Calculated properties

compound, system, functional, remark, mean nearest-neighbor distance of S [Å], shortest nearest-neighbor distance of S [Å], longest nearest-neighbor distance of S [Å], displacement of S from the lattice site [Å], mean nearest-neighbor distance of the replaced atom in the undoped host [Å]
InN (P63mc) with S on 1.39% of the N sites (4.5×10²⁰ cm⁻³), "periodic array of neutral dopants, at the undoped r2SCAN lattice, site symmetry 3m", DFT-r2SCAN, not checked against measurements, 2.498, 2.491, 2.518, 0.03, 2.163